First-principles data

At the rev-vdW-DF2 level, the band of the Si-H stretch of SiH bonded to three Si (2 modes per cell) at the reacting site after the step Cl* + H* → HCl(g) (with one atom from each of two neighbouring top atoms that aren't dimerised (SiH-Cl and SiH-H); each site atom also has an outer H) on otherwise H-covered Si(001)-2×1 (2.4 nm² cell) (remark: the product may have lower forms) shows an intensity-weighted band centre (harmonic) of 2081 1/cm.
According to GGA-PBEsol, the band of the antisymmetric Si-Cl stretch of Cl bonded to Si (3 modes per cell) at the reacting site after the step O-H* + Si2Cl6 → O-Si(SiCl3)Cl2* + HCl (SiCl3 = trichlorosilyl) on amorphous SiO₂ slab bearing 4.1 OH per square nanometer of surface (supercell cross-section 1.5 nm²) (remark: such values missed their lab check in r2SCAN+rVV10; one small patch, and a learned potential made the glass; the product may have lower forms) has an intensity-weighted band centre (harmonic) of 586 1/cm.